Q: What does HSE06 on r2SCAN geometries give for Fe_Si at the Si core of the basal-plane 30° Shockley partial dislocation in CSi (#186) (4H polytype, Burgers vector 1/3⟨1-100⟩, line along ⟨11-20⟩, glide plane (0001), core structure: glide set, with its core atoms paired along the line, one defect per 12.3 Å of line) (remark: the same calculation in r2SCAN missed its lab check in Si)?
A: The defect–dislocation binding energy at midgap E$_{F}$, q = 0 at the core and q = -1 in the bulk, positive for attraction is 1.04 eV, the defect–dislocation binding energy for q = +1, positive for attraction is 2.20 eV, the defect–dislocation binding energy for q = 0, positive for attraction is 1.73 eV, the defect–dislocation binding energy for q = -1, positive for attraction is 0.48 eV and the defect–dislocation binding energy for q = -2, positive for attraction is 0.73 eV.